Simulation summary

Q: What does r2SCAN-D4//ωB97X-D3(BJ) give for the gas-phase dissociative ionization e⁻ + Sn(iPr)(NMe2)2 → Sn(NMe2)2 + iPr⁺ + 2 e⁻ (remark: not checked against measurements)?
A: The thermodynamic threshold energy at 0 K is 8.00 eV.

Q: What does r2SCAN+rVV10 give for a free-standing (100) film of 8 cation layers cut from cubic (fluorite, Fm-3m) CeO2 (bare) (remark: not checked against measurements; the k-mesh can miss a band edge)?
A: The depth of the bulk conduction band minimum below the mean vacuum level of the two faces is 5.38 eV.

Q: What does r2SCAN meta-GGA give for the fcc Rh(111) / fcc Ir(111) junction (the lowest in energy of 3 small samples, listed from the bottom up, strained by up to 0.6%, close-packed rows parallel, with about 50% of the atoms exchanged at random between the two interfacial planes) (remark: the mixing is imposed, and needn't be stable)?
A: The shortest Rh–Ir bond length at the Rh(bottom)/Ir(top) interface is 2.68 Å.

Q: What does r2SCAN meta-GGA give for tetragonal Rh2CaGe2 [I4/mmm] (relaxed using the r2SCAN functional)?
A: The ballistic conductance per unit area across the (001) plane is 0.481 ×10¹⁵ S/m², the ballistic conductance per unit area across the (100) plane is 0.367 ×10¹⁵ S/m², the ballistic conductance per unit area across the (110) plane is 0.367 ×10¹⁵ S/m², the ballistic conductance per unit area across the (101) plane is 0.391 ×10¹⁵ S/m² and the ballistic conductance per unit area across the (111) plane is 0.375 ×10¹⁵ S/m².